DFT results

HSE06 on r2SCAN geometries (VASP) predicts that Si_Ge at the (111) extrinsic stacking fault in Ge (Fd-3m) (in the q = 0 charge state) (remark: not checked against measurements) has a segregation energy at the site closest to the fault plane (negative = bound) of -0.008 eV.

r2SCAN+rVV10//rev-vdW-DF2 predicts that the surface dissociation step CH2CN* + * → CHCN* + H* on N/Ti-terminated TiN(100) (remark: the same calculation in rev-vdW-DF2 missed its lab check) has an activation barrier relative to the adsorbed reactant of 1.79 eV.

ωB97M-V//ωB97X-D3(BJ) gives the dissociation of gaseous Sn(GeH3)Cl3⁻ into SnCl3⁻ and GeH3 (remark: not checked against measurements) an energy change on dissociation at 0 K of 0.40 eV.

HSE06 on r2SCAN geometries predicts that a Zn atom (bonded to 4 O; 3.15 Å from the defect) (the higher in coupling of 2 such) at interstitial H (charge +1; as a hydroxyl; nearest metals Ga at 2.4 Å, Zn at 2.4 Å, Zn at 2.6 Å, Zn at 2.9 Å and Zn at 3.2 Å) in amorphous InGaZnO4 quenched at 270 K/ps (remark: such values missed their lab check; a learned potential made the glass) has a ⁶⁷Zn quadrupolar coupling constant C_Q of 18.5 MHz.

ωB97X-D3(BJ) predicts that the abstraction MoO2F2(g) + H(g) → MoO2F(g) + HF(g) has a first product's Hirshfeld charge on molybdenum of 0.95 e, an interatomic distance R(H-F) of the newly created bond in the second product of 0.93 angstrom and a Mayer bond order of the second product's new hydrogen–fluorine bond of 0.97.

CCSD(T)//ωB97X-D3(BJ) gives the gas-phase dissociative ionization e⁻ + AlMe(nBu) → Al(nBu) + CH3⁺ + 2 e⁻ (remark: not checked against measurements) a thermodynamic energy threshold E_thr at 0 K of 11.68 eV.

rev-vdW-DF2//r2SCAN+rVV10 gives the reaction [C5H6O2]H* + Hf(OtBu)4 → [C5H6O2]Hf(OtBu)3* + tBuOH (Hf(OtBu)4 = tetrakis(tert-butoxo)hafnium) at a full inhibitor layer of acetylacetone (enol) (bound by Hacac → C5H7O2* + ½ H2; 2.5 per nm²) on Ru (0001), bare (1.57 nm² supercell) (remark: not checked against measurements) a transition-state energy referenced to the reactants at infinite separation of 0.12 eV, an activation barrier relative to the adsorbed state of 1.10 eV, an E(adsorbed products) − E(separated reactants) of -0.40 eV and a net reaction energy with reactants and products at infinite separation of 0.42 eV.

r2SCAN predicts that the Σ9 (114)[1-10] symmetric tilt grain boundary in rock-salt TaC has a largest interstitial void radius, measured to the nearest nucleus of 2.09 angstrom.

PW6B95-D3(BJ)//ωB97X-D3(BJ) predicts that the product-side complex on the gas-phase ligand-exchange pathway from Co(CH2CHCH2)(CO)3 + Si2H6 to CoH(CO)3 + CH2CHCH2SiH2SiH3 (S = 0) (remark: not checked against measurements) has an enthalpy minus the summed enthalpies of the isolated reactants, all at 298 K of -10.5 kJ/mol.

HSE06 ΔSCF on r2SCAN+rVV10 geometries gives a Cl atom (bonded to Zr; accepting an H bond from O; one of 4 alike) of intact adsorbed ZrCl4 on hydroxylated α-Al2O3(0001), with 15.3 bridging OH per nm² (coverage 0.73 per nm²) (remark: not checked against measurements) a Cl 2p3/2 binding energy shift relative to Cl bonded to Zr in gas-phase ZrCl4 of -3.96 eV.

r2SCAN+rVV10 gives the reaction B-O-H* + HfCl4 → B-O-HfCl3* + HCl (next cycle's ligand exchange; following O-H* + BCl3 → O-BCl2* + HCl and then O-BCl2* + H2O → O-BCl(OH)* + HCl and then O-BCl(OH)* + H2O → O-B(OH)2* + HCl; the grafted B is bonded to one O of the surface) on hydroxylated (101) surface of α-cristobalite SiO2, 4.9 OH nm⁻², all single silanols (1.63 nm² surface cell) a QTAIM (Bader) charge of the reacting O atom at the transition state of -1.48 e, a QTAIM (Bader) charge of the reacting H atom at the transition state of 0.48 e, a QTAIM (Bader) charge of the reacting Hf atom at the transition state of 2.56 e and a QTAIM (Bader) charge of the reacting Cl atom at the transition state of -0.50 e.

r2SCAN+rVV10 predicts that the reaction Si-O + HF → Si-F + H-O of one molecule with one Si-O bond in amorphous Si2N2O network (one typical bond, r = 1.61 Å, θ(Si–O–Si) = 122°, attacked Si with CN_O = 3 and CN_N = 1, leaving O with CN_Si = 2, result for the product) (remark: a learned potential made the glass; the attacked bond doesn't fully break) has a Bader charge on the attacked Si atom of 3.22 e, a Bader charge on the leaving O atom of -1.54 e, a Bader charge of the molecule-derived F of -0.88 e and a Bader charge q(H) of the transferred atom of 0.65 e.

RPBE on rescaled r2SCAN geometries (VASP) predicts that Si on Al's site at the coherent twin boundary on (111) in Al3Sc (Pm-3m) (a mirror twin) (remark: not checked against measurements) has a segregation energy at the site closest to the fault plane (negative = bound) of -0.150 eV.

HSE06 (relaxed in HSE06) predicts that the molecular O2 interstitial defect in amorphous InZnO (In/Zn = 1/5) (at a site beside a void where it rests at charge -1 as a superoxide ion, with O bonded to Zn at 2.11 Å, Zn at 2.12 Å, and O bonded to Zn at 2.22 Å) (remark: a learned potential made the glass; not checked against measurements, and a related check on crystals missed; one site in one model) has a (2-/-) double acceptor level below the conduction band of 0.20 eV.

ωB97M-V//ωB97X-D3(BJ) predicts that the gas-phase dissociation AlMe3(thf) → AlMe2(thf) + CH3 (thf: tetrahydrofuran) (remark: not checked against measurements) has a dissociation energy at 0 K of 3.83 eV.

HSE06 gives an O vacancy with added NH near the a-Al2O3/a-InGaZnO4 interface (0.7 Å into the a-InGaZnO4 from interface 2) (remark: one site in one model; a lower structure may be missing; the passivant doesn't stay bonded at the defect; includes a wider rearrangement of the stack; not checked against measurements) an energy of the passivating reaction with atom exchange against N2 and H2 molecules (negative when exothermic), Fermi level mid-gap in amorphous InGaZnO4 of 0.92 eV and an energy of the passivation reaction with NH3 that releases H2 (negative = exothermic), E_F at midgap of amorphous InGaZnO4 of 2.03 eV.